First-principles data

1. MgPb3S2Se2 (R3m), (11-20) surface, 4.1 Å film: HISS+SOC calculated minimum direct energy gap 2.762 eV
2. Ta2VO6 (P42/mnm): GW (G₀W₀@r2SCAN) (remark: not the ground state) calculated largest gap near EF 0.688 eV, calculated ε(lowest unoccupied) − ε(highest occupied) 0.688 eV
3. Y5Ge6 (Cmmm, #65), Sb atom occupying a Ge lattice site (Sb_Ge) (9-fold site), 1/18 substitution: DFT (LDA) mean density of states in a window of roughly ±0.4 eV centred on EF 0.460 states/eV per atom
4. monoclinic Nb6C5, In atom occupying a Nb lattice site (In_Nb) (site 1 of 2), 1/18 substitution: DFT-PBEsol ΔE_sub 4.7 eV